Formula, Case, Theory, Remark, Change in adsorption energy from the clean surface (positive if weaker) [eV]
"Si2H6 adsorbed on (111)-oriented, Ni/Si-terminated NiSi after prior adsorption of 8.6 CO per nm²", 1.16 nm² surface supercell, rev-vdW-DF2, this method missed its lab check on clean surfaces; the surface itself rearranges; an adsorbed state may be short-lived; it binds differently on the clean surface, 0.11
monatomic hydrogen adsorbed on the (211) facet of Ir after adsorption of ethyl-Cp groups to an areal density of 2.2 nm⁻², 1.82 nm² surface supercell, rev-vdW-DF2, this method missed its lab check on clean surfaces; the clean surface's cell may differ in width, 0.14
HCHO adsorbed on Ru(0001) precovered with 1.3 dmbd per nm², "1.59 nm² cell, dmbd: 2,3-dimethylbutadiene", RPBE//rev-vdW-DF2, the same calculation in rev-vdW-DF2 missed its lab check on clean surfaces; the clean surface's cell may differ in width, 0.03
NH2NH/Mo(321) with 1.8 acac nm⁻² preadsorbed, "1.67 nm² cell, acac: acetylacetonate", RPBE//rev-vdW-DF2, the same calculation in rev-vdW-DF2 missed its lab check on clean surfaces; the layer has a lower arrangement that the search missed; the clean surface's cell may differ in width, 0.34